compound & symmetry & system & functional & result \\
\hline
TaTiRu$_{10}$ & Imm2 & - & r²SCAN & ρ$_{calc}$ 12.23 g/cm³; average distance from each atom to its closest neighbor 2.667 angstrom; cell parameter a 8.198 angstrom; lattice parameter b 8.672 angstrom; unit cell dimension c 4.735 angstrom; mean interatomic distance between tantalum and its 12 nearest neighbouring atoms 2.728 angstrom \\
Y$_{3}$Sc$_{2}$GaN$_{6}$ & C2/m & - & MACE-MPA-0 (machine-learned potential) & E$_{form}$ -1.4 eV per atom \\
HfNi4Au & F-43m & - & HISS & Poisson's ratio ν$_{H}$ in the Hill approximation 0.300; longitudinal wave velocity of the polycrystalline aggregate 5.071 km/s; polycrystalline transverse sound velocity 2.712 km/s; Θ$_{D}$ (elastic) 386.5 K \\
Li$_{3}$Lu$_{2}$ScPt$_{3}$Sn$_{3}$ & Imm2 & same cell size and shape as Li$_{3}$Lu$_{2}$ScPt$_{3}$Ge$_{3}$ & r²SCAN & wavenumber of the lowest-lying optical phonon at the Brillouin zone centre (negative if imaginary) 76.35 cm-1 \\
In$_{4}$P$_{3}$Te & Pm-3m & - & r²SCAN & ρ$_{calc}$ 6.116 g/cm³; average distance from each atom to its closest neighbor 2.847 angstrom; cell parameter a 5.694 angstrom; mean interatomic distance between tellurium and its 6 nearest neighbouring atoms 2.847 angstrom; mean interatomic distance between phosphorus and its 6 nearest neighbouring atoms 2.847 angstrom \\
Ru$_{5}$Rh$_{3}$ & Amm2 & - & MACE-MPA-0 (machine-learned potential) & average volume per atom 14 Å3/atom \\
BiTeF & P63mc & -2% biaxial strain in the (0001) plane & r²SCAN & total energy per atom referenced to zero strain 6.142 meV atom⁻¹; average of the two in-plane principal stresses (tension taken as positive) -1.800 GPa \\
InSbSnS & R3m & - & r²SCAN & cell parameter a 4.798 angstrom; unit cell dimension c 18.59 angstrom; ρ$_{calc}$ 5.206 g/cm³; average distance from each atom to its closest neighbor 2.692 angstrom \\